Calculated properties

Formula & Case & Method & Remark & Result \\
\hline
amorphous Al2O3 with 7.2 OH per nm² & C atom (bonded to 3 H and C; one of 3 alike) of intact adsorbed GaEt3, coverage 0.90 per nm² & HSE06 ΔSCF on r2SCAN+rVV10 geometries & not checked against measurements; one small patch, and a learned potential made the glass; the surface is metastable, as it has a lower form & core-level C 1s binding-energy shift (relative to C bonded to 3 H and C in gaseous GaEt3) -1.09 eV \\
H_i defect in amorphous In-Zn oxide, cation ratio In:Zn = 1:5 & mean over samples & r2SCAN + transition-state theory & a learned potential made the glass; the activation energy is too high, to judge by measurements & log10 of the defect's diffusivity in cm²/s (charge +1, at 100 °C) -16.2; log10 of the defect's diffusivity in cm²/s (charge +1, at 200 °C) -13.1; log10 of the defect's diffusivity in cm²/s (charge +1, at 300 °C) -11.1; log10 of the defect's diffusivity in cm²/s (charge +1, at 400 °C) -9.7 \\